Calculations on a pair made of beryllium on the boron site and beryllium on the boron site in c-BN (charge state 0) with r²SCAN (remark: the ground state's spin is unsure) yield a Bader charge of one B atom 3.4 Å from the defect center of 2.20 e.